Formula, Symmetry, System, Method, Remark, Result
Y2HfN3, P-3m1, "(11-20) surface, 10.0 Å film", r2SCAN+SOC, -, work function 2.89 eV
L12 Al3Tm, -, "(111) surface plane, film thickness 4.8 Å", DFT (PBEsol), -, work function 3.32 eV
Cu5Pd6Ta, #65, "(010) surface plane, film thickness 5.9 Å", DFT (r2SCAN), -, calculated band gap 0.00 eV
IMgSbSe2, #12, "(100) surface plane, film thickness 13.2 Å", PET-OMat-S (machine-learned potential), -, surface energy 0.13 J/m²
W3Mo, P4/nmm, "(100) surface, 7.9 Å film", DFT (PBEsol), -, work function 4.20 eV
Zn3S2Te, R3m, -, BLYP+D3(BJ), -, calculated widest gap near the Fermi level 0.378 eV; calculated gap between filled and empty levels 0.378 eV
GaInNa2Se4, #82, "(100) surface plane, film thickness 16.8 Å", HSEsol, -, calculated smallest direct gap 2.266 eV
Al4CuPd2, #123, "point defect Ga_{Al}, 1/16 substitution", hybrid DFT (HSE06), doubtful: it includes the strain energy of another functional's geometry, substitution energy 0.37 eV